First-principles data

Formula & Symmetry & Theory & Remark & Result \\
\hline
calcium magnesium selenide (Ca2MgSe3) & P-3m1 & SCAN+rVV10 & - & calculated bandgap 2.63 eV \\
YNi2Ga intermetallic & R-3m & PBEsol & - & atomic volume 16.1 Å³ per atom \\
zirconium tantalum titanium silicide (ZrTa2TiSi2) & Cm & MACE-MPA-0 (machine-learned potential) & - & atomic volume 16.8 Å³ per atom \\
Ca2AuCu & P4/mmm & LDA & - & calculated bandgap 0.00 eV \\
lanthanum cadmium copper silicide (La2CdCuSi2) & P-6m2 & HSE06 & - & heat of formation -0.60 eV per atom \\
magnesium lanthanum tantalum oxide (Mg2LaTaO6) & C2/m & PBEsol & doubtful & harmonic mean of the directional hole effective masses 1.679 mₑ \\
calcium tantalum niobium nitride (Ca4TaNbN6) & C2 & r2SCAN & - & harmonic mean of the directional hole effective masses 0.564 mₑ \\
silver copper aluminum selenide (AgCuAl2Se4) & I-42m & PBEsol & - & conduction-band effective mass 0.10 mₑ \\
RuAl2 intermetallic & I4/mmm & HISS & - & atomic volume 13.5 Å³ per atom \\
LiGeP & P3m1 & r2SCAN & - & harmonic mean of the directional hole effective masses 0.525 mₑ \\
Ta2W2Nb intermetallic & I4mm & PBEsol & - & DOS near EF (about ±0.2 eV) 0.841 states/eV per atom; Voigt–Reuss–Hill shear modulus 66.53 GPa; E_Hill 182.8 GPa; c11 363.1 GPa; c12 183.3 GPa; c13 182.0 GPa \\
TiSi3O8 & Pmmm & HSE06 & - & calculated direct band gap 2.709 eV \\